Calculations on AuSCl in P-1, no. 2 with r²SCAN+rVV10 yield an Au 5d PDOS per atom integrated over occupied states of 9.3, a normalized first moment of the occupied Au 5d projected density of states about the VBM of -3.39 eV, a S 3p PDOS per atom integrated over occupied states of 4.2, a normalized first moment of the occupied S 3p projected density of states about the VBM of -3.99 eV, a Cl 3p PDOS per atom integrated over occupied states of 5.4 and a normalized first moment of the occupied Cl 3p projected density of states about the VBM of -2.50 eV. With r²SCAN+rVV10, we obtain for NaAg2CeCl8 in P2/m an Ag 4d PDOS per atom integrated over occupied states of 9.7, a normalized first moment of the occupied Ag 4d projected density of states about the VBM of -2.64 eV, a Ce 5d PDOS per atom integrated over occupied states of 1.9, a Ce 4f PDOS per atom integrated over occupied states of 1.0, a normalized first moment of the occupied Ce 4f projected density of states about the VBM of -1.77 eV and a Cl 3p PDOS per atom integrated over occupied states of 5.4. Calculations on LaPd4Al in Cmmm with r2SCAN yield an Al 3p PDOS per atom integrated over occupied states of 2.1 and a normalized first moment of the occupied Al 3p projected density of states about E_F of -3.26 eV. Calculations on Cs2CaPu3O12 (cesium calcium plutonium oxide) in P-1, no. 2 with r²SCAN+U yield an O 2p PDOS per atom integrated over occupied states of 4.5 and a normalized first moment of the occupied O 2p projected density of states about the VBM of -2.65 eV.